Compound, Space group, Method, Energy of mixing from Ta2O5 and V2O5 in the C2/c structure [meV/atom]
tantalum vanadium oxide TaV3O10, "P1, triclinic", GGA-PBEsol, 7.684